Computed values

## amorphous In-Zn mixed oxide with a molar In-to-Zn ratio of 1:5, O atom (neighbours Zn at 1.97 Å (which has 4 O), Zn at 2.04 Å (4 O), In at 2.11 Å (5 O), Zn at 2.18 Å (4 O); H at 2.18 Å; 2.18 Å from the defect) at interstitial H (charge 0; as H on metal; nearest metals Zn at 1.6 Å, Zn at 1.8 Å, In at 2.7 Å, Zn at 2.9 Å and Zn at 2.9 Å)
HSE06 on r2SCAN geometries results
remark: a learned potential made the glass; the structure isn't a minimum in HSE06; this form is never the stable one in HSE06
atomic s spin population ρ_s in the PAW sphere: 0.007 electrons
p spin population ρ_p inside the atom's PAW sphere: 0.133 electrons

## amorphous 1:2:1 indium-gallium-zinc oxide, In atom (neighbours O at 2.06, 2.09, 2.10, 2.13, 2.30 and 2.62 Å; nearest metal Ga at 2.95 Å; 4.78 Å from the defect) at an O vacancy (charge +1; the missing O was bonded to 1 In, 2 Ga and 1 Zn; nearest metals Ga at 1.8 Å, In at 1.9 Å, Ga at 2.1 Å, Zn at 2.5 Å and Zn at 3.5 Å)
LAK on r2SCAN geometries results
remark: a learned potential made the glass; this form is never the stable one in HSE06
atomic s spin population ρ_s in the PAW sphere: 0.001 electrons
p spin population ρ_p inside the atom's PAW sphere: 0.001 electrons
atomic d spin population ρ_d within the PAW radius: 0.000 electrons

## amorphous Ga-Zn oxide (Ga:Zn = 5:1), Ga atom (neighbours O at 1.86, 1.88, 1.89 and 1.90 Å; nearest metal Ga at 2.95 Å; 4.06 Å from the defect) at an O vacancy (charge +1; the missing O was bonded to 3 Ga; nearest metals Ga at 1.9 Å, Ga at 2.1 Å, Ga at 2.2 Å, Zn at 2.9 Å and Ga at 3.0 Å)
HSE06 on r2SCAN geometries results
remark: a learned potential made the glass; it may ionize in a larger cell; this form is never the stable one in HSE06
atomic s spin population ρ_s in the PAW sphere: 0.007 electrons
p spin population ρ_p inside the atom's PAW sphere: 0.004 electrons
atomic d spin population ρ_d within the PAW radius: 0.001 electrons

## amorphous 3:2:1 indium-gallium-zinc oxide, In atom (neighbours O at 2.03, 2.12, 2.13, 2.18 and 2.29 Å; nearest metal Ga at 3.13 Å; 4.57 Å from the defect) at an O vacancy holding one H (charge 0; as H on metal; the missing O was bonded to 2 In and 1 Ga; nearest metals Ga at 1.9 Å, In at 2.0 Å, In at 2.3 Å, Ga at 3.3 Å and Zn at 3.4 Å)
HSE06 on r2SCAN geometries results
remark: a learned potential made the glass; it may ionize in a larger cell; this form is never the stable one in HSE06
atomic s spin population ρ_s in the PAW sphere: 0.003 electrons
p spin population ρ_p inside the atom's PAW sphere: 0.002 electrons
atomic d spin population ρ_d within the PAW radius: 0.001 electrons